CaNi2GeP (I4mm)
functional: DFT-r2SCAN
λ at the reflectance dip: 630 nm
reflectivity at the dip wavelength: 36 %

tetragonal LaPt₃Si (I4mm)
functional: DFT-r2SCAN
avg. Im ε_inter for λ from 800 to 2500 nm: 37

ScCuAu4 (P4/mmm)
functional: DFT-r2SCAN
R(450 nm): 48 %
R(550 nm): 49 %
R(633 nm): 52 %
R(650 nm): 54 %

D022 VPt3 (I4/mmm)
functional: DFT-r2SCAN
nearest-neighbour spacing d(Pt–Pt): 2.73 Å
nearest-neighbour V–Pt distance: 2.73 Å

TaNb5Ir2 (P-4m2)
functional: DFT-r2SCAN
ε_2 at 0.5 eV excluding the intraband (Drude) term: 78
ε_2 at 0.75 eV excluding the intraband (Drude) term: 73
ε_2 at 1 eV excluding the intraband (Drude) term: 65
ε_2 at 1.25 eV excluding the intraband (Drude) term: 44
ε_2 at 1.5 eV excluding the intraband (Drude) term: 42
ε_2 at 2 eV excluding the intraband (Drude) term: 37

orthorhombic CaLa₂Se₄ (Cmcm)
functional: r2SCAN+rVV10
volume: 30 Å³/atom

Ca3Mn2O6 (I4/mmm)
functional: r2SCAN+U
average atomic basin volume of calcium from Bader analysis: 11.8 Å^3
average atomic basin volume of manganese from Bader analysis: 8.7 Å^3
average atomic basin volume of oxygen from Bader analysis: 13.5 Å^3

monoclinic Hg₃Tl₆SeS₂ (C2/m)
functional: r2SCAN+rVV10
bare intraband plasma frequency ħω_p: 2.71 eV
minimum unscreened ħω_p over polarizations: 2.57 eV
lowest plasmon energy: 10.17 eV
α_s (opaque sample): 59 %
luminous transmittance of a 10 nm thick film: 29 %
spectral width of the hyperbolic regime: 0.00 eV

monoclinic K₂PbUCl₈ (P2/m)
functional: r2SCAN+U
U local moment: 1.86 Bohr magnetons

trigonal Ba₃MgRe₂N₆ (P3̄m1)
functional: DFT-r2SCAN
nearest-neighbour Re–N distance: 1.78 Å
nearest-neighbour Mg–N distance: 2.28 Å
nearest-neighbour Ba–N distance: 2.81 Å

orthorhombic Fe₄RhPt (Cmmm)
functional: DFT-r2SCAN
bulk modulus B_0: 201 GPa

rhombohedral Cs₃Np₂Br₉ (R3̄c)
functional: r2SCAN+U
mean atoms-in-molecules (AIM) charge on Cs: 0.88 e
mean atoms-in-molecules (AIM) charge on Np: 1.96 e
mean atoms-in-molecules (AIM) charge on Br: -0.73 e

K3Na3ScBr8 (R-3m)
functional: r2SCAN+rVV10
ab-plane effective electron mass: 10 m0
electron mass parallel to the c-axis: 8.2 m0

Sc8CoIn3 (P63mc)
functional: DFT-r2SCAN
volume: 22 Å³/atom

IrSe2Br12 (C2/m)
functional: r2SCAN+rVV10
calculated minimum vertical gap between the valence and conduction bands: 0.10 eV

EuYTl2 (P4/mmm)
functional: DFT-r2SCAN
Re(ε) at 633 nm: -5.9
ε″(633 nm): 24